Calculated properties

ωB97X-D3(BJ) gives gaseous Ru(iPrCp)2 (name: bis(isopropylcyclopentadienyl)ruthenium) a Hirshfeld charge of the ruthenium atom of 0.30 e and a Hirshfeld charge on each isopropylcyclopentadienyl ligand of -0.15 e. ωB97X-D3(BJ) gives gaseous RuMeCl2 (name: dichloro(methyl)ruthenium) a Hirshfeld charge of the ruthenium atom of 0.54 e, a charge on the methyl ligand from Hirshfeld population analysis of -0.06 e, a net charge on each Cl atom from Hirshfeld population analysis of -0.24 e, a Hirshfeld atomic spin population of ruthenium of 2.56, a Hirshfeld-partitioned spin population of the methyl fragment of -0.02 and a Hirshfeld spin population on each Cl atom of 0.23. ωB97X-D3(BJ) predicts that gaseous Ru(allyl)2(CO)2⁻ (doublet, rearranged, anion of: bis(allyl)dicarbonylruthenium) has a Hirshfeld charge of the ruthenium atom of 0.28 e and a Hirshfeld atomic spin population of ruthenium of 0.50. ωB97X-D3(BJ) predicts that gaseous Ru(NH2)2⁻ (quartet, anion of: diamidoruthenium) (remark: a structure keeps a stray imaginary mode) has a Hirshfeld charge of the ruthenium atom of -0.15 e, a sum of Hirshfeld atomic charges within each amido ligand of -0.42 e, a Hirshfeld atomic spin population of ruthenium of 2.69 and a Hirshfeld spin on each NH2 group of 0.16. ωB97X-D3(BJ) gives gaseous Ru(C6H6)(C4H6) (name: (benzene)(butadiene)ruthenium) a Hirshfeld charge of the ruthenium atom of 0.33 e, a Hirshfeld charge on the benzene ligand of -0.02 e and a Hirshfeld charge on the butadiene ligand of -0.31 e. ωB97X-D3(BJ) gives gaseous RuMeCl3⁺ (doublet, cation of: trichloro(methyl)ruthenium) a Hirshfeld charge of the ruthenium atom of 0.66 e, a charge on the methyl ligand from Hirshfeld population analysis of 0.15 e, a minimum Hirshfeld charge on a single Cl atom of 0.05 e, a maximum Hirshfeld partial charge among the Cl atoms of 0.08 e, a Hirshfeld atomic spin population of ruthenium of 0.70 and a Hirshfeld-partitioned spin population of the methyl fragment of 0.01. ωB97X-D3(BJ) predicts that gaseous Ru(tBu-dad)⁺ (doublet, cation of: (1,4-di-tert-butyl-1,4-diazabutadiene)ruthenium) has a Hirshfeld charge of the ruthenium atom of 0.39 e, a Hirshfeld charge on the 1,4-di-tert-butyl-1,4-diazabutadiene ligand of 0.61 e, a Hirshfeld atomic spin population of ruthenium of 1.12 and a Hirshfeld spin population on the 1,4-di-tert-butyl-1,4-diazabutadiene ligand of -0.12. ωB97X-D3(BJ) predicts that gaseous RuI(CO)3 (name: tricarbonyliodoruthenium) has a Hirshfeld charge of the ruthenium atom of 0.27 e, a Hirshfeld charge of the iodine atom of -0.28 e, a minimum Hirshfeld fragment charge of one carbonyl ligand of -0.06 e, a max. signed Hirshfeld charge on one CO ligand of 0.03 e, a Hirshfeld atomic spin population of ruthenium of 0.98 and a Hirshfeld atomic spin population of iodine of 0.00. ωB97X-D3(BJ) gives gaseous RuI4⁻ (sextet, anion of: ruthenium tetraiodide) (remark: a ground state's spin is unsure) a Hirshfeld charge of the ruthenium atom of 0.30 e, a net charge on each I atom from Hirshfeld population analysis of -0.32 e, a Hirshfeld atomic spin population of ruthenium of 3.40 and a Hirshfeld spin population on each I atom of 0.40. ωB97X-D3(BJ) gives gaseous Ru(EtCp)Me(CO) (name: carbonyl(ethylcyclopentadienyl)(methyl)ruthenium) a Hirshfeld charge of the ruthenium atom of 0.33 e, a Hirshfeld partial charge on the C5H4Et ligand of -0.02 e, a charge on the methyl ligand from Hirshfeld population analysis of -0.20 e and a sum of Hirshfeld atomic charges over the CO ligand of -0.10 e. ωB97X-D3(BJ) predicts that gaseous Ru(Me-amd)2(CO)⁻ (doublet, rearranged, anion of: carbonylbis(N,N'-dimethylacetamidinato)ruthenium) has a Hirshfeld charge of the ruthenium atom of 0.26 e and a Hirshfeld atomic spin population of ruthenium of 0.92. ωB97X-D3(BJ) gives gaseous RuMeF⁻ (quartet, anion of: fluoro(methyl)ruthenium) (remark: a structure keeps a stray imaginary mode) a Hirshfeld charge of the ruthenium atom of -0.07 e, a charge on the methyl ligand from Hirshfeld population analysis of -0.45 e, a Hirshfeld charge of the fluorine atom of -0.48 e, a Hirshfeld atomic spin population of ruthenium of 2.82, a Hirshfeld-partitioned spin population of the methyl fragment of 0.07 and a Hirshfeld atomic spin population of fluorine of 0.11. ωB97X-D3(BJ) gives gaseous RuF2Cl2 (name: dichlorodifluororuthenium) (remark: a ground state's spin is unsure) a Hirshfeld charge of the ruthenium atom of 0.73 e, a net charge on each F atom from Hirshfeld population analysis of -0.25 e, a net charge on each Cl atom from Hirshfeld population analysis of -0.11 e, a Hirshfeld atomic spin population of ruthenium of 1.52, a Hirshfeld spin population on each F atom of 0.18 and a Hirshfeld spin population on each Cl atom of 0.06. ωB97X-D3(BJ) gives gaseous RuMe⁻ (triplet, anion of: methylruthenium) a Hirshfeld charge of the ruthenium atom of -0.58 e, a charge on the methyl ligand from Hirshfeld population analysis of -0.42 e, a Hirshfeld atomic spin population of ruthenium of 1.98 and a Hirshfeld-partitioned spin population of the methyl fragment of 0.02. ωB97X-D3(BJ) predicts that gaseous Ru(MeCp)2⁺ (doublet, cation of: bis(methylcyclopentadienyl)ruthenium) has a Hirshfeld charge of the ruthenium atom of 0.49 e, a Hirshfeld charge on each methylcyclopentadienyl ligand of 0.26 e, a Hirshfeld atomic spin population of ruthenium of 0.91 and a Hirshfeld spin population on each methylcyclopentadienyl ligand of 0.04. ωB97X-D3(BJ) predicts that gaseous RuH⁺ (quintet, cation of: ruthenium monohydride) (remark: a ground state's spin is unsure) has a Hirshfeld charge of the ruthenium atom of 1.00 e, a Hirshfeld charge of the hydrogen atom of 0.00 e, a Hirshfeld atomic spin population of ruthenium of 3.81 and a Hirshfeld atomic spin population of hydrogen of 0.18. ωB97X-D3(BJ) predicts that gaseous RuH2Cl2⁻ (doublet, anion of: dichlorodihydridoruthenium) has a Hirshfeld charge of the ruthenium atom of 0.12 e, a net charge on each H atom from Hirshfeld population analysis of -0.10 e, a net charge on each Cl atom from Hirshfeld population analysis of -0.46 e, a Hirshfeld atomic spin population of ruthenium of 0.90, a Hirshfeld spin population on each H atom of -0.01 and a Hirshfeld spin population on each Cl atom of 0.06. ωB97X-D3(BJ) gives gaseous Ru(CO)3(N2)⁺ (doublet, cation of: tricarbonyl(dinitrogen)ruthenium) a Hirshfeld charge of the ruthenium atom of 0.43 e, a minimum Hirshfeld fragment charge of one carbonyl ligand of 0.11 e, a max. signed Hirshfeld charge on one CO ligand of 0.14 e, a Hirshfeld charge on the dinitrogen ligand of 0.17 e, a Hirshfeld atomic spin population of ruthenium of 0.97 and a Hirshfeld spin population on each CO ligand of 0.01. ωB97X-D3(BJ) predicts that gaseous RuI2(CO)2⁺ (doublet, cation of: dicarbonyldiiodoruthenium) has a Hirshfeld charge of the ruthenium atom of 0.43 e, a net charge on each I atom from Hirshfeld population analysis of 0.16 e, a stockholder (Hirshfeld) charge on each carbon monoxide ligand of 0.13 e, a Hirshfeld atomic spin population of ruthenium of 0.22, a Hirshfeld spin population on each I atom of 0.40 and a Hirshfeld spin population on each CO ligand of -0.01. ωB97X-D3(BJ) gives gaseous RuBr2(CO)3⁺ (doublet, cation of: dibromotricarbonylruthenium) a Hirshfeld charge of the ruthenium atom of 0.42 e, a net charge on each Br atom from Hirshfeld population analysis of 0.07 e, a stockholder (Hirshfeld) charge on each carbon monoxide ligand of 0.15 e, a Hirshfeld atomic spin population of ruthenium of 0.01, a Hirshfeld spin population on each Br atom of 0.49 and a Hirshfeld spin population on each CO ligand of 0.00. ωB97X-D3(BJ) predicts that gaseous RuOBr⁺ (singlet, cation of: bromooxoruthenium) (remark: a ground state's spin is unsure) has a Hirshfeld charge of the ruthenium atom of 0.93 e, a Hirshfeld charge of the oxygen atom of -0.04 e and a Hirshfeld charge of the bromine atom of 0.10 e. ωB97X-D3(BJ) predicts that gaseous Ru(PF3)4⁺ (doublet, cation of: tetrakis(trifluorophosphine)ruthenium) has a Hirshfeld charge of the ruthenium atom of 0.11 e, a Hirshfeld charge on each trifluorophosphine ligand of 0.22 e, a Hirshfeld atomic spin population of ruthenium of 0.95 and a Hirshfeld spin population on each trifluorophosphine ligand of 0.01. ωB97X-D3(BJ) predicts that gaseous RuO2 (name: ruthenium dioxide) has a Hirshfeld charge of the ruthenium atom of 0.73 e and a net charge on each O atom from Hirshfeld population analysis of -0.36 e. ωB97X-D3(BJ) predicts that gaseous Ru(NH3) (name: ammineruthenium) (remark: a ground state's spin is unsure) has a Hirshfeld charge of the ruthenium atom of -0.16 e, a Hirshfeld partial charge of the ammonia ligand of 0.16 e, a Hirshfeld atomic spin population of ruthenium of 3.88 and a Hirshfeld spin on the ammonia ligand of 0.11. ωB97X-D3(BJ) predicts that gaseous Ru(CO)4(PF3)⁺ (doublet, cation of: tetracarbonyl(trifluorophosphine)ruthenium) has a Hirshfeld charge of the ruthenium atom of 0.25 e, a stockholder (Hirshfeld) charge on each carbon monoxide ligand of 0.13 e, a Hirshfeld (stockholder) charge on the trifluorophosphane ligand of 0.21 e, a Hirshfeld atomic spin population of ruthenium of 0.59, a Hirshfeld spin population on each CO ligand of 0.08 and a Hirshfeld spin population on the trifluorophosphine ligand of 0.09. ωB97X-D3(BJ) predicts that gaseous RuH(CO)2⁻ (singlet, anion of: dicarbonylhydridoruthenium) has a Hirshfeld charge of the ruthenium atom of -0.07 e, a Hirshfeld charge of the hydrogen atom of -0.28 e, a minimum Hirshfeld fragment charge of one carbonyl ligand of -0.34 e and a max. signed Hirshfeld charge on one CO ligand of -0.31 e. ωB97X-D3(BJ) predicts that gaseous RuBr(CO)4⁻ (singlet, anion of: bromotetracarbonylruthenium) has a Hirshfeld charge of the ruthenium atom of 0.13 e, a Hirshfeld charge of the bromine atom of -0.41 e, a minimum Hirshfeld fragment charge of one carbonyl ligand of -0.18 e and a max. signed Hirshfeld charge on one CO ligand of -0.16 e. ωB97X-D3(BJ) predicts that gaseous Ru(dmbd)(CO)⁻ (doublet, anion of: carbonyl(2,3-dimethylbutadiene)ruthenium) has a Hirshfeld charge of the ruthenium atom of 0.10 e, a Hirshfeld charge on the 2,3-dimethylbutadiene ligand of -0.69 e, a sum of Hirshfeld atomic charges over the CO ligand of -0.42 e, a Hirshfeld atomic spin population of ruthenium of 0.77, a Hirshfeld spin population on the 2,3-dimethylbutadiene ligand of 0.10 and an integrated spin density on the CO ligand (Hirshfeld partitioning) of 0.13. ωB97X-D3(BJ) gives gaseous Ru(MeCp)H⁺ (doublet, cation of: hydrido(methylcyclopentadienyl)ruthenium) a Hirshfeld charge of the ruthenium atom of 0.59 e, a Hirshfeld charge on the MeCp ligand of 0.47 e, a Hirshfeld partial charge on the terminal hydrogen bound to the central ruthenium of -0.06 e, a Hirshfeld atomic spin population of ruthenium of 0.84, a Hirshfeld spin population on the MeCp ligand of 0.09 and an integrated spin density on the monoatomic H ligand of the central Ru (Hirshfeld partitioning) of 0.07. ωB97X-D3(BJ) gives gaseous RuCp(allyl)⁺ (doublet, cation of: (allyl)(cyclopentadienyl)ruthenium) a Hirshfeld charge of the ruthenium atom of 0.54 e, a charge on the Cp moiety from Hirshfeld population analysis of 0.32 e, an allyl Hirshfeld charge of 0.13 e, a Hirshfeld atomic spin population of ruthenium of 0.80, a Hirshfeld spin on Cp of 0.11 and a Hirshfeld spin population on the allyl ligand of 0.10. ωB97X-D3(BJ) gives gaseous RuMe(CO)2⁻ (singlet, anion of: dicarbonyl(methyl)ruthenium) a Hirshfeld charge of the ruthenium atom of 0.07 e, a charge on the methyl ligand from Hirshfeld population analysis of -0.42 e, a minimum Hirshfeld fragment charge of one carbonyl ligand of -0.34 e and a max. signed Hirshfeld charge on one CO ligand of -0.31 e. ωB97X-D3(BJ) predicts that gaseous Ru(C2H4)(CO) (name: carbonyl(ethylene)ruthenium) (remark: a ground state's spin is unsure) has a Hirshfeld charge of the ruthenium atom of 0.34 e, a Hirshfeld charge of the ethene ligand of -0.18 e and a sum of Hirshfeld atomic charges over the CO ligand of -0.16 e.